When the reaction RuOF4(g) + 3 CO(g) → Ru(s) + 2 CF2O(g) + CO2(g) is calculated with CCSD(T) with measured sublimation enthalpies, the ΔHr at 298 K is -5.69 eV.
When an O atom (bonded to 3 In; 2.67 Å from the defect) at interstitial H (charge +1; as a hydroxyl; nearest metals In at 2.6 Å, In at 2.6 Å, In at 2.7 Å, In at 3.1 Å and In at 3.3 Å) in In2O3 in the amorphous phase is calculated with r2SCAN meta-GGA (remark: such values missed their lab check; a learned potential made the glass), the ¹⁷O quadrupolar coupling constant C_Q is 4.56 MHz and the η (EFG) is 0.71.
When a C vacancy near the interface of SiO2 on 4H-SiC(11-20) (in 4H-SiC, 6.8 Å from interface 2, site coordinated by 4 Si) is calculated with HSE06 hybrid DFT (remark: one site in one model; this method missed its lab check), the isotropic part of the 29Si hyperfine tensor at the atom with the largest spin, charge state -1 is -344.1 MHz.
We ran PBEsol ΔSCF on r²SCAN geometries on a substitutional O impurity at the N site neighboring a substitutional Zn impurity at the Ga site in wurtzite GaN (charge 0, atom: O with 3 Ga at 1.96 to 1.98 Å and 1 Zn at 2.19 Å, part of the defect) (remark: such values missed their lab check) and found that its O 1s core-level binding energy shift relative to substitutional O on the N site in charge state +1 is -0.71 eV.
We ran scalar-relativistic r²SCAN on an isolated pair of neutral P and Y atoms (lowest electronic state found, spin-unrestricted) and found that its N↑ − N↓ at 0.2 Å separation is 0.00, its N↑ − N↓ at 0.25 Å separation is 0.00, its N↑ − N↓ at 0.3 Å separation is 0.00, its N↑ − N↓ at 0.35 Å separation is 0.00, its N↑ − N↓ at 0.4 Å separation is 0.00 and its N↑ − N↓ at 0.45 Å separation is 0.00.
When a substitutional Cr impurity at the Ga site in monoclinic Ga2O3 (charge +2, spin 1/2, on the Ga site with 4 O at a mean 1.84 Å, about Cs symmetry, nucleus: Ga with 6 O at 1.91 to 2.13 Å, 3.44 Å from the atom with the most spin, mean of 2 alike) is calculated with DD-PBE0 on HSE06 geometries, the ⁶⁹Ga quadrupole coupling constant is 19.1 MHz and the Voronoi atomic spin population ρ is 0.004 electrons.
When the gas-phase dissociative ionization e⁻ + SiHFClBr → SiHFBr + Cl⁺ + 2 e⁻ is calculated with r²SCAN-D4//ωB97X-D3(BJ) (remark: not checked against measurements), the thermochemical threshold at 0 K is 17.73 eV.
We ran r²SCAN+rVV10 on the band of the Si-N stretch of NH2 bonded to Si (mixed with the bend of CH bonded to two C and Hf; motion of the slab's own bonds; one mode per cell) at the reacting site after the step N-H* + Hf(MeCp)2Me(OMe) → N-Hf(MeCp)2(OMe)* + CH4 on β-Si3N4(0001) with surface densities of 6.0 nm⁻² for NH2 and 6.0 nm⁻² for NH (1.5 nm² supercell) (remark: not checked against measurements; the product may have lower forms) and found that its IR intensity per cell from the dynamic dipole normal to the surface is 0.1 km/mol.
When a Zn atom (bonded to 4 O; to 5 O without the defect; 2.79 Å from the defect) at an O vacancy (charge 0; the missing O was bonded to 1 In, 1 Ga and 1 Zn; nearest metals In at 1.7 Å, Zn at 2.0 Å, Ga at 2.1 Å, Zn at 2.8 Å and Ga at 3.1 Å) in amorphous InGaZnO4 (cooled at 3 K/ps) is calculated with LAK on r²SCAN geometries (remark: such values missed their lab check; a learned potential made the glass; it may ionize in a larger cell), the nuclear quadrupole coupling constant C_Q of ⁶⁷Zn is 20.5 MHz.
When gaseous RuI(CO)2⁻ (anion of: dicarbonyliodoruthenium) is calculated with ωB97M-V//ωB97X-D3(BJ), the spin multiplicity of the ground state is 1.
We ran transition-state theory on ωB97M-V//r²SCAN+rVV10 on the reaction Mo(CO)6 → Mo(CO)5* + CO on monoclinic ZrO2(-111), hydroxylated (4.5 bridging OH per nm²) (lateral cell area 1.33 nm², under 10 Pa of gas) (remark: r2SCAN+rVV10 missed its lab check on sticking probabilities) and found that its log10 of net reaction events per site per second at 150 °C, disregarding competing reactions is -5.8, its log10 of net reaction events per site per second at 250 °C, disregarding competing reactions is -4.8, its log10 of net reaction events per site per second at 350 °C, disregarding competing reactions is -4.1 and its log10 of net reaction events per site per second at 450 °C, disregarding competing reactions is -3.5.
We ran HSE06 on r²SCAN+rVV10 geometries on Ca-Zr co-doped wurtzite Al0.75Sc0.25N with 2.08% Ca and 2.08% Zr on the cation sites (0 GPa, one Al34Sc12ZrCaN48 quasirandom supercell, lowest of the unconstrained ferroelectric switching paths found, 48 formula units) (remark: not checked against measurements) and found that its activation barrier for ferroelectric switching is 70.0 meV per formula unit.
When a free-standing (011) slab of monoclinic (P21/c) HfO2 with 8 cation layers (3 O per face in a 37 Å² surface unit cell, each replaced with 2 F) is calculated with r²SCAN on r²SCAN+rVV10 geometries (remark: not checked against measurements), the specific surface energy (mean of both faces, relative to the crystal and free HF and H2O at 0 K) is -0.82 J/m2, the relative energy ΔE with the bulk m-phase (P21/c) and isolated HF and H2O at 0 K as reference states is -239.8 meV per cation, the reaction energy relative to the bare film per O replaced by 2 F, consuming HF and releasing H2O (negative if favorable) is -1.998 eV and the unsigned vacuum potential jump ΔV_vac between opposite faces is 0.00 eV.
When gaseous SiI(OMe)3 (name: iodotrimethoxysilane) is calculated with ωB97M-V//ωB97X-D3(BJ) (remark: the ion is at best metastable), the weight of I-centered 5p orbitals in the relaxed anion's excess-electron orbital is 27 %, the weight of Si-centered 3p orbitals in the relaxed anion's excess-electron orbital is 26 %, the weight of Si-centered 3s orbitals in the relaxed anion's excess-electron orbital is 24 %, the weight of O-centered 2p orbitals in the relaxed anion's excess-electron orbital is 9 %, the excess-electron MO fraction outside the free atoms' occupied AO shells (optimized anion) is 5 % and the excess-electron orbital RMS radius (optimised anion) is 2.2 angstrom.
When C on Al's site next to interstitial O in α-Al2O3 (space group R-3c) (charge 0, spin 1/2, about C1 symmetry, nucleus: O with 1 C at 1.20 Å, part of the defect, 1.84 Å from the atom with the most spin) is calculated with r²SCAN on HSE06 geometries (remark: this charge is never the stable one), the nuclear quadrupole coupling constant of ¹⁷O is 8.17 MHz and the Voronoi atomic spin population ρ is 0.244 electrons.
We ran r2SCAN meta-GGA on a Si dangling bond (three O back bonds) near the SiO2/Si(001) interface (model 2) (2.6 Å into the amorphous SiO2 from interface 1, total charge 0, reaction: Si-H + HCl → Si-Cl + H2) (remark: one path at one site in one model; not checked against measurements) and found that its energy of the reaction's starting structure, taking the isolated uncharged passivated site plus HCl in vacuum as zero is -0.03 eV, its transition-state energy ETS referenced to the isolated neutral passivated dangling bond and HCl(g) is 1.92 eV, its EFS relative to isolated neutral passivated site + HCl(g) is -0.44 eV and its reaction energy from isolated reactants to isolated products is -0.43 eV.